| crystal | space group | method | result |
|---|---|---|---|
| Cr1 O8 S2 Sn1 | C2/m | r2SCAN + spin-orbit coupling | m$_L$(Cr) with the spin axis along [1 −0.05 −0.16] -0.037 μ_B; m$_L$(Cr) with the spin axis along [0.15 −0.13 1] -0.012 μ_B |
| NiPt3Cu2 | P4/mmm | r2SCAN + spin-orbit coupling | orbital moment of Ni for c-axis magnetisation 0.050 μ_B; orbital magnetic moment of nickel with spins along the a axis 0.006 μ_B |
| beta-TcCl$_3$ | - | r2SCAN + spin-orbit coupling | m$_L$(Tc) with the spin axis along [0.95 0 1] 0.014 μ_B; orbital moment μ$_L$ of Tc for b-axis magnetisation 0.002 μ_B |
| HfZr2Fe3 | P4/mmm | r2SCAN + spin-orbit coupling | orbital moment of Zr for c-axis magnetisation -0.004 μ_B |